{"formula": "TlAg2CrF8", "sg": "P2/m", "xc": "r2SCAN + SOC", "μ_orb of Cr (spins ∥ [−0.86 0 1]) [μ_B]": -0.028, "μ_orb of Cr (spins ∥ [1 0 0.80]) [μ_B]": -0.030}
{"formula": "a-Ti0.9Zn0.1O1.9/GaN insulator-semiconductor interface", "xc": "r²SCAN", "remark": "a learned potential made the glass", "density of the insulating layer [g/cm³]": 3.415, "high-frequency dielectric constant of the insulator": 4.506}
{"formula": "tetragonal Zr2Pt2Al", "sg": "P4/mbm, No. 127", "xc": "r²SCAN", "platinum electric field gradient (Vzz) [×10²¹ V/m²]": 31.4, "asymmetry parameter of the electric field gradient at Pt": 0.24}
{"formula": "L12 Fe3Pt", "sg": "Pm-3m", "xc": "r²SCAN", "ħω of the lowest plasmon [eV]": 23.07}
{"formula": "skutterudite EuOs4Sb12", "xc": "r2SCAN+U", "Curie temp. [K]": 30, "mean-field critical temperature [K]": 35, "paramagnetic Curie–Weiss temperature [K]": 35, "magnon band width [meV]": 3.7, "measured": "Curie temperature 9 K (filled skutterudite), Curie-Weiss temperature 8 K (filled skutterudite)"}
{"formula": "cubic MgO (100)/tetragonal Bi2O2Te (103) junction", "xc": "r2SCAN+rVV10 with HSE06 band edges", "remark": "this method missed its lab check", "conduction band offset (MgO relative to Bi2O2Te) [eV]": 4.61}
{"formula": "CaMgPtIn", "sg": "Cmc21", "xc": "r²SCAN", "platinum electric field gradient (Vzz) [×10²¹ V/m²]": 21.4, "asymmetry parameter of the electric field gradient at Pt": 0.65}
{"formula": "rhombohedral ordered Ga1.5Al0.5O3", "sg": "R-3, No. 148", "case": "holes in the valence band", "xc": "HSE06 + SOC", "maximum S²σ/τ at 600 K [×10¹⁰ W/(m K² s)]": 44, "maximum S²σ/τ at 900 K [×10¹⁰ W/(m K² s)]": 50}
{"formula": "Zr2FeCo6", "sg": "C2/m", "xc": "r2SCAN + SOC", "μ_orb of Zr (spins ∥ [−0.64 0 1]) [μ_B]": -0.022, "μ_orb of Fe (spins ∥ [−0.64 0 1]) [μ_B]": 0.056, "orbital moment μL of Zr for b-axis magnetisation [μ_B]": -0.022}
{"formula": "tetragonal YNiIrGe2", "sg": "I-4m2, No. 119", "xc": "r²SCAN", "iridium electric field gradient (Vzz) [×10²¹ V/m²]": -10.1, "asymmetry parameter of the electric field gradient at Ir": 0.00, "Ir NQCC (absolute value) [MHz]": 199, "highest pure quadrupole resonance frequency of iridium [MHz]": 99.6}
{"formula": "orthorhombic Ti2Pd5Pt", "sg": "Pbam, No. 55", "xc": "r²SCAN", "platinum electric field gradient (Vzz) [×10²¹ V/m²]": -14.9, "asymmetry parameter of the electric field gradient at Pt": 0.10}
{"formula": "rhombohedral Ni3Se2 (01-12) on a rhombohedral GeSb2Te4 (0001) substrate", "xc": "r2SCAN+rVV10 with HSE06 band edges", "remark": "this method failed a lab check: a barrier's change between two metals on one substrate", "n-type barrier height [eV]": 0.27, "p-type barrier height [eV]": -0.14}
{"formula": "tetragonal YCo4Ge2", "sg": "P42/mnm, No. 136", "xc": "r2SCAN + SOC", "MCA constant [MJ/m³]": 1.67, "E_MCA [meV per magnetic atom]": 0.26, "magnetocrystalline anisotropy field μ₀H_A [T]": 5.8, "magnetic hardness parameter": 2.02, "upper bound on (BH)_max [kJ/m³]": 102}
{"formula": "TiTa2Ir9", "sg": "P4/mmm", "xc": "r²SCAN", "Ta NQCC (absolute value) [MHz]": 53.4, "highest pure quadrupole resonance frequency of tantalum [MHz]": 11.4}
{"formula": "beta-SrNH", "case": "S on the N site, under the most favorable growth conditions for the defect", "xc": "r2SCAN with HSE06 band edges", "remark": "further charges may be stable", "defect formation energy of the +1 charge state for EF at the valence band edge [eV]": -0.72}
{"formula": "rhombohedral ordered Sr0.5Ca0.5F2", "sg": "R-3m, No. 166", "case": "Sr self-interstitial, under the most favorable growth conditions for the defect", "xc": "r2SCAN with HSE06 band edges", "remark": "further charges may be stable", "defect formation energy of the +2 charge state for EF at the valence band edge [eV]": -11.24, "defect formation energy of the +1 charge state for EF at the valence band edge [eV]": -3.19, "defect formation energy of the 0 charge state for EF at the valence band edge [eV]": 5.04}
{"formula": "orthorhombic AgNiSnS4", "sg": "Imma, No. 74", "xc": "r2SCAN + SOC", "orbital magnetic moment of silver with spins along c [μ_B]": 0.007, "orbital magnetic moment of nickel with spins along c [μ_B]": 0.058}
{"formula": "tetragonal Cs2CuAuH6", "sg": "I4/mmm, No. 139", "case": "Au-197 Mossbauer data", "xc": "r²SCAN", "nuclear quadrupole splitting of Au [mm/s]": 9.67, "gold electric field gradient (Vzz) [×10²¹ V/m²]": 91.2, "asymmetry parameter of the electric field gradient at Au": 0.00}
{"formula": "fibrous red P", "sg": "P-1", "case": "electrons", "xc": "r2SCAN + SOC", "S at carrier concentration 1e+21 cm⁻³ and T = 300 K [uV/K]": -74}
{"formula": "hexagonal MoN2", "sg": "P63/mmc, No. 194", "case": "missing Mo atom", "xc": "HSE", "ε(0/-1) − Ev [eV]": 0.36, "Ec − ε(0/-1) [eV]": 1.22, "ε(-1/-2) − Ev [eV]": 0.68, "Ec − ε(-1/-2) [eV]": 0.90, "ε(-2/-3) − Ev [eV]": 1.02, "Ec − ε(-2/-3) [eV]": 0.56}
{"formula": "Cr3Zr electrode on a-SiO2", "xc": "r²SCAN", "remark": "a learned potential made the glass", "unrelaxed W_sep [J/m2]": 2.173}
{"formula": "tetragonal NiRh2Pd", "sg": "P4/mmm, No. 123", "xc": "r²SCAN", "spin-wave stiffness constant D [meV Å²]": 692, "exchange stiffness A [pJ/m]": 18}
{"formula": "orthorhombic RbTl2IrBr6", "sg": "Pmmn, No. 59", "case": "Ir-193 Mossbauer data", "xc": "r2SCAN+rVV10", "nuclear quadrupole splitting of Ir [mm/s]": 0.23, "iridium electric field gradient (Vzz) [×10²¹ V/m²]": 1.50, "asymmetry parameter of the electric field gradient at Ir": 0.13}
{"formula": "tetragonal HfSiTe", "sg": "P4/nmm, No. 129", "case": "holes in the valence band", "xc": "HSE06 + SOC", "S at carrier concentration 1e+18 cm⁻³ and T = 300 K [uV/K]": -1, "S at carrier concentration 1e+19 cm⁻³ and T = 300 K [uV/K]": -1}
{"formula": "monoclinic BiSb3O9", "sg": "P21/m, No. 11", "case": "Gd on the Bi site, chemical potentials set by the host's decomposition products", "xc": "r2SCAN with HSE06 band edges", "defect formation energy of the 0 charge state for EF at the valence band edge [eV]": 0.09}
{"formula": "tetragonal Nb2Co2Pt", "sg": "P4/mbm, No. 127", "xc": "r²SCAN", "energy of the lowest competing magnetic order relative to the lowest altermagnetic order [meV per magnetic atom]": 3.1}
{"formula": "orthorhombic Ta2Pt3Se8", "sg": "Pbam, No. 55", "case": "Pt self-interstitial", "xc": "HSE", "remark": "further charges may be stable", "ε(+1/0) − Ev [eV]": 0.54, "Ec − ε(+1/0) [eV]": 0.62}
{"formula": "trigonal SrMg2Bi2 (10-11)/tetragonal BaTe2 (100) junction", "xc": "r2SCAN+rVV10 with HSE06 band edges", "remark": "this method missed its lab check", "valence band offset (SrMg2Bi2 relative to BaTe2) [eV]": 0.43, "conduction band offset (SrMg2Bi2 relative to BaTe2) [eV]": -0.15}
{"formula": "α-KHF2", "case": "holes in the valence band", "xc": "HSE06 + SOC", "remark": "The holes are so heavy that they may hop rather than move in bands, which the calculation assumes", "S at carrier concentration 1e+18 cm⁻³ and T = 300 K [uV/K]": 872, "S at carrier concentration 1e+19 cm⁻³ and T = 300 K [uV/K]": 674, "S at carrier concentration 1e+20 cm⁻³ and T = 300 K [uV/K]": 476, "S at carrier concentration 1e+21 cm⁻³ and T = 300 K [uV/K]": 279}
{"formula": "tetragonal Cs2NiI4", "sg": "P4/mmm, No. 123", "xc": "r2SCAN+U+rVV10", "Ni spin moment magnitude (with SOC) [μ_B]": 1.58}
{"formula": "orthorhombic SrCaTi2O6", "sg": "Pmc21, No. 26", "case": "missing O atom, 2b position, fractional coordinates 0.5, 0.32, 0.49", "xc": "DD-RSH-CAM", "remark": "further charges may be stable", "Ec − ε(+2/+1) [eV]": 0.09}
{"formula": "Co3IrTe8", "sg": "C2/m", "case": "193Ir Mössbauer spectrum", "xc": "r2SCAN+rVV10", "nuclear quadrupole splitting of Ir [mm/s]": 0.43, "iridium electric field gradient (Vzz) [×10²¹ V/m²]": 2.76, "asymmetry parameter of the electric field gradient at Ir": 0.11}